We ran r2SCAN+rVV10 on a slab of hexagonal wurtzite Al0.86B0.14N(0001) in contact on both sides with the (0001) surface of short-circuited titanium electrodes (8 cation planes thick, ordered alloy with zigzag chains of the rarer cation, hcp Ti strained to fit the film, single domain, at the interface that the polarization points away from) (remark: not checked against measurements; an electrode reconstructed; an interface reacted) and found that its areal density of contacts from the film's B to the electrode's Ti is 1.8 per nm², its shortest length of contacts from the film's B to the electrode's Ti is 2.69 Å and its mean length of contacts from the film's B to the electrode's Ti is 2.69 Å.